Simulation summary

With B2GP-PLYP-D3(BJ)//ωB97X-D3(BJ), we obtain for the gas-phase ion-pair formation e⁻ + Cu(CO)2 → Cu(CO)⁻ (as loosely held pieces) + CO⁺ + e⁻ (remark: not checked against measurements; a ground state's spin is unsure) a thermochemical threshold energy at 0 K of 14.59 eV. Calculations on Ta interstitial in a-Ti42C17N41 (relaxed from the largest voids, site-averaged) with RPBE on r²SCAN geometries (remark: not checked against measurements; a learned potential made the glass) yield a solution energy (against bulk Ta) of -0.08 eV. With a collision-limit estimate on r²SCAN-D4//PBE0-D3(BJ), we obtain for the gas-phase reaction Ru(CO)4(OH2) → Ru(CO)4 + H2O (remark: not checked against measurements) a log10 of an upper bound on the high-pressure rate constant in s⁻¹ (200 °C) of 12.3 and a log10 of an upper bound on the high-pressure rate constant in s⁻¹ (300 °C) of 13.1. Calculations on the gas-phase DI process e⁻ + Lu(OH)2 → 2e⁻ + Lu(OH)⁺ + OH with r²SCAN-D4//ωB97X-D3(BJ) (remark: not checked against measurements) yield a thermochemical threshold energy at 0 K of 11.19 eV. With DFT (PBEsol), we obtain for polar orthorhombic (Pca21) HfO2 with Sn on 6.25% of the cation sites ((111) film at 0% biaxial strain, one quasi-random Hf30Sn2O64 cell, single domain, axis 1 the long one and 3 along the polarization as counted from fluorite) (remark: not checked against measurements) a piezoelectric constant e33 of -1.56 C/m², a piezoelectric constant e31 of -1.95 C/m², a piezoelectric constant e32 of -1.52 C/m², a piezoelectric constant e15 of -0.30 C/m² and a piezoelectric constant e24 of 0.59 C/m². Calculations on the gas-phase reaction Pb(OtBu)2 → Pb(OH)(OtBu) + Me2C=CH2 with transition-state theory on ωB97M(2)//PBE0-D3(BJ) (remark: not checked against measurements) yield a log10 of the high-pressure rate constant in s⁻¹ (200 °C) of -13.2, a log10 of the high-pressure rate constant in s⁻¹ (300 °C) of -8.5 and a log10 of the high-pressure rate constant in s⁻¹ (400 °C) of -5.2. Calculations on antipolar o-Hf0.5Zr0.5O2 (Pbca) with 12.5% of cation sites occupied by Lu and 12.5% by Nb (cell and ions relaxed to zero stress, single Hf12Zr12Lu4Nb4O64 SQS cell) with HSE06 on r²SCAN+rVV10 geometries (remark: not checked against measurements) yield an energy relative to the polar Pca21 phase of -7.6 meV per formula unit. With LAK on r²SCAN geometries, we obtain for an In atom (neighbours O at 2.12, 2.15, 2.17, 2.26 and 2.30 Å; nearest metal Ga at 3.23 Å; 1.9 Å from the defect) at an O vacancy holding one H (charge 0; as H on metal; the missing O was bonded to 3 In and 1 Zn; nearest metals In at 1.9 Å, Ga at 1.9 Å, In at 2.5 Å, In at 3.0 Å and Zn at 3.0 Å) in amorphous In-Ga-Zn oxide (In:Ga:Zn = 4:1:1) (remark: not checked against measurements; a learned potential made the glass; the structure isn't a minimum in HSE06; it may ionize in a larger cell; the isotropic part lacks core polarization; this form is never the stable one in HSE06) an isotropic ¹¹⁵In hyperfine coupling of 1150 MHz, a principal ¹¹⁵In hyperfine value (smallest in size) of 1095 MHz, a principal ¹¹⁵In hyperfine value (middle in size) of 1100 MHz and a principal ¹¹⁵In hyperfine value (largest in size) of 1256 MHz. With r²SCAN+rVV10//rev-vdW-DF2, we obtain for the surface reaction CH3CH_ads → CH2CH_ads + H_ads on single-crystal Mo(321) (remark: the same calculation in rev-vdW-DF2 missed its lab check) an activation barrier from the adsorbed reactant of 0.20 eV. With r²SCAN+rVV10, we obtain for the reaction Ru(chd)(CO)3 → Ru(chd)(CO)2* + CO (Ru(chd)(CO)3 = tricarbonyl(1,3-cyclohexadiene)ruthenium) on TiN(111), with a full layer of O in the places of the next N, and H on one O in three (0.93 nm² cell) (remark: not checked against measurements) a reaction energy (from the separated reactants to the adsorbed products) of 0.25 eV, a reaction energy (from the separated reactants to the separated products) of 0.55 eV and a desorption energy of the gaseous product of 0.29 eV. With transition-state theory on r²SCAN+rVV10, we obtain for the reaction O-H* + HfCl4 → O-HfCl3* + HCl at a full inhibitor layer of acetylacetone (enol) (bound by Hacac + OH* → C5H7O2* + H2O; 3.3 per nm²) on amorphous HfO2 with 6.7 OH/nm² (cell footprint 1.19 nm², gas pressure set to 10 Pa) (remark: not checked against measurements; from a constrained structure, not a true saddle; one patch of a glass that a learned potential made; the top may be a constrained point on the way into the layer; with estimated vibrations) a log10 of the prefactor of the reaction from the adsorbed state in s⁻¹ (250 °C) of 13.1 and a log10 of the rate constant of the reaction from the adsorbed state in s⁻¹ (250 °C) of 6.9. With r²SCAN + spin-orbit coupling + Boltzmann transport with a constant mean free path, we obtain for L12 ZrIr3 (space group Pm-3m) (at the r2SCAN equilibrium geometry) (remark: not checked against measurements) a transverse orbital magnetoresistance Δρ/ρ (averaged over three axes, with field times mean free path at 100 T nm) of 0.54 %, a transverse orbital magnetoresistance Δρ/ρ (averaged over three axes, with field times mean free path at 1000 T nm) of 25 %, a longitudinal orbital magnetoresistance Δρ/ρ (averaged over three axes, with field times mean free path at 100 T nm) of 0.23 % and a longitudinal orbital magnetoresistance Δρ/ρ (averaged over three axes, with field times mean free path at 1000 T nm) of 5.7 %. With hybrid DFT (HSE06), we obtain for a Re_Zr center in monoclinic zirconia (space group P2_1/c) a highest stable charge of 3 e and a lowest stable charge of -1 e. Calculations on H scission step SiH3OC(CH3)(CHC(CH3)(O))* → SiH2OC(CH3)(CHC(CH3)(O))* + H* on the (211) facet of Ir with harmonic transition-state theory on RPBE//rev-vdW-DF2 (remark: it probably has a faster way to split; the saddle is mainly another motion than the bond's breaking) yield a log10 of the reaction probability per collision from the gas (300 °C) of -1.1. With DFT (r2SCAN), we obtain for nickel monoaluminide (NiAl) (space group Pm-3m) ([111] tensile test under a steady hydrostatic tensile preload of 2 GPa, otherwise free to deform, stress and strain zeroed after preloading) a transverse strain (perpendicular to the load and to [1-10], at 1% tensile strain) of -0.2 %, a transverse strain (perpendicular to the load and to [1-10], at 2.5% tensile strain) of -0.5 %, a transverse strain (perpendicular to the load and to [1-10], at 5% tensile strain) of -1.0 %, a transverse strain (perpendicular to the load and to [1-10], at 7.5% tensile strain) of -1.4 % and a transverse strain (perpendicular to the load and to [1-10], at 10% tensile strain) of -1.9 %. With ωB97X-D3(BJ), we obtain for gaseous Si(NMe2)2(OiPr)⁻ (singlet, anion of: bis(dimethylamido)(isopropoxo)silicon) a shortest Si-N distance (center to ligand) of 1.799 Å, a longest Si-N distance (center to ligand) of 1.830 Å, a Si-O distance of 1.752 Å, a N-Si-N angle of 97 degrees, a smallest N-Si-O angle of 93 degrees and a largest N-Si-O angle of 103 degrees. With DFT-LDA, we obtain for polar o-Hf0.5Zr0.5O2 with 6.25% of the cations replaced by Ti (film orientation (111), biaxial strain -2%, one Hf15Zr15Ti2O64 SQS, switching path: uniform, polar ↔ spacer layer swap) (remark: not checked against measurements) a switching barrier of 47.4 meV per formula unit, an energy of the reversed state relative to the start, with the dopants left in place of -0.3 meV per formula unit and a spontaneous polarization (half the charge switched along c) of 61.6 μC/cm². With r²SCAN-D4//ωB97X-D3(BJ), we obtain for the gas-phase dissociative electron attachment e⁻ + In(OMe)3 → In(OMe)2⁻ + OCH3 (remark: not checked against measurements) a thermochemical threshold energy at 0 K of 0.08 eV. Calculations on the CoSi thermal ALD recipe (dose 1: Co(Me-amd)2, dose 2: SiH2I2, substrate: Co/Si-terminated CoSi(100)) (doses: 10 Pa for 2 s then 100 Pa for 10 s, with 5 s purges, Me-amd: N,N'-dimethylacetamidinate) with a mean-field microkinetic model on rev-vdW-DF2 (worse than guessing on published processes) (remark: this model missed its lab check; growth from the precursor alone may be false; the precursor already loosens a ligand as it lands; the model has no sink for the precursor's carbon, so any that stays limits growth; some by-products' volatility is assumed; by-products leave only because the model's crowding weakens their binding; unlimited, CVD-like growth from an endless supply of gas, off the film's composition, with solid C favoured; the amount may depend on the film's assumed reach) yield a net Co growth per cycle (200 °C) of 3800 atoms/nm² and a net Si growth per cycle (200 °C) of 7600 atoms/nm². Calculations on the N_O–Ga_Si center in low quartz (silica) (charge +1, spin 1/2, about C1 symmetry, nucleus: O with 1 N at 1.33 Å and 1 Si at 1.73 Å, 1.33 Å from the atom with the most spin) with r²SCAN on HSE06 geometries (remark: in a test radical the isotropic part was over 25% off the all-electron value) yield an isotropic ¹⁷O hyperfine coupling a of -47.2 MHz and an axial ¹⁷O hyperfine coupling b (A∥ = a + 2b) of -48.8 MHz. With r²SCAN+rVV10, we obtain for SiHCl3 adsorbate on a hydroxylated Y2O3(111) surface (bixbyite structure) with a bridging OH coverage of 3.1 per nm² (molecular adsorption, coverage 0.52 nm⁻²) (remark: at best metastable, as a reacted form is lower in r2SCAN+rVV10) a shortest bond from adsorbate Cl to surface Y of 2.83 Å, a shortest bond from adsorbate Si to surface O of 1.63 Å, a shortest hydrogen bond (O-H···Cl, from the surface's H to the acceptor) of 2.31 Å, a largest change in Si-Cl bond length on adsorption of 0.344 Å and a largest change in Si-H bond length on adsorption of -0.003 Å. Calculations on an Ir_Ga center in zinc-blende gallium arsenide (at the chemical-potential limit giving the lowest formation energy, Δμ(Ir) = -0.69 eV, Δμ(Ga) = -0.42 eV (elemental references)) with r²SCAN with HSE06 band edges (remark: not checked against measurements) yield a formation energy with Fermi level at valence band top (charge +2) of 1.97 eV, a formation energy with Fermi level at valence band top (charge +1) of 2.06 eV, a formation energy with Fermi level at valence band top (charge 0) of 2.61 eV, a formation energy with Fermi level at valence band top (charge -1) of 3.60 eV, a formation energy with Fermi level at valence band top (charge -2) of 5.02 eV and a formation energy with Fermi level at valence band top (charge -3) of 6.98 eV. With HSE06 (relaxed in HSE06), we obtain for fluorine substituting for oxygen in amorphous InGaZnO4 with a low density of 5.53 g/cm³ (O site with d(O–Zn) = 1.96 Å and d(O–In) = 2.05, 2.07 Å in the defect-free cell, ε_F at CBM, μ = ½E(F2) and ½E(O2)) (remark: a learned potential made the glass; not checked against measurements; one site in one model) a formation energy (charge +1) of -0.96 eV. With DFT (r2SCAN), we obtain for Ag at an Ta site in a-TaB2 (mean of the per-site values) (remark: not checked against measurements; a learned potential made the glass; some hops end in hardly any well; sites were chosen for an easy hop of the host's atom) a barrier to hop into a neighbouring Ta vacancy of 0.37 eV.